Simulation summary

Calculations on the reaction O-H* + SiCl4 → O-SiCl3* + HCl on a-HfO2 with an OH site density of 6.7 sites/nm² (in-plane cell area 1.19 nm², pressure of the gas 10 Pa) with transition-state theory on HSE06-D3(BJ)//r2SCAN+rVV10 (remark: r2SCAN+rVV10 missed its lab check on sticking probabilities; a lower path may exist; an adduct forms first, over the path's highest saddle; one patch of a glass that a learned potential made; the saddle may be that of another motion) yield an Arrhenius activation energy referenced to the adsorbed state at 250 °C of 0.75 eV, a common logarithm of the forward reaction rate coefficient (per second, from the adsorbed state) at 250 °C of 7.0, a common logarithm of the rate coefficient for the reverse process (per second) at 250 °C of 6.1 and a log10 γ (γ = reaction probability per collision) at 250 °C of -1.9.
With transition-state theory on rev-vdW-DF2//r2SCAN+rVV10, we obtain for the reaction Ru(acac)(CO)2* + H2 → RuH(CO)2* + Hacac on methylated amorphous SiO2 (a model of SiOCH), with 2.8 Si-CH3 and 1.4 OH per nm², carrying the product of O-H* + Ru(acac)2(CO)2 → O-Ru(acac)(CO)2* + Hacac (in-plane cell area 1.45 nm², pressure of the gas 10 Pa) (remark: not checked against measurements; one patch of a glass that a learned potential made; the slab may have a lower form) an Arrhenius activation energy referenced to the adsorbed state at 250 °C of 0.74 eV, a common logarithm of the forward reaction rate coefficient (per second, from the adsorbed state) at 250 °C of 5.5, a common logarithm of the rate coefficient for the reverse process (per second) at 250 °C of 3.1, an Arrhenius activation energy for desorption of the gaseous product at 250 °C of 1.22 eV, a log10 of the desorption rate constant of the gaseous product in s⁻¹ at 250 °C of 6.3 and a log10 γ (γ = reaction probability per collision) at 250 °C of -7.1.
With transition-state theory on optB88-vdW//r2SCAN+rVV10, we obtain for the reaction [C5H8N]* + Ru(tmm)(CO)3 → [C5H8N]Ru(tmm)(CO)2* + CO (Ru(tmm)(CO)3 = tricarbonyl(trimethylenemethane)ruthenium) at a full inhibitor layer of pentanenitrile (bound by BuCN → C5H8N* + ½ H2; 2.8 per nm²), less one molecule per cell, on clean TiN(100) surface (in-plane cell area 1.78 nm², pressure of the gas 10 Pa) (remark: not checked against measurements; a higher saddle may lie on the way; an unconfirmed saddle; with estimated vibrations) an Arrhenius activation energy referenced to the adsorbed state at 250 °C of 2.11 eV, a common logarithm of the forward reaction rate coefficient (per second, from the adsorbed state) at 250 °C of -7.2, a common logarithm of the rate coefficient for the reverse process (per second) at 250 °C of 9.2 and a log10 γ (γ = reaction probability per collision) at 250 °C of -14.7.